DFT results

crystal; case; method; harmonic wavenumber (64-site cell, one k-point) [cm-1]
indium(III) phosphide; Be incorporated on the In sublattice neighboring O incorporated on the P sublattice (BeIn–OP), charge +2, Cs symmetry, local vibrational mode: the 2nd highest of 8 found about its light atoms; HSE06 at r2SCAN's lattice; 808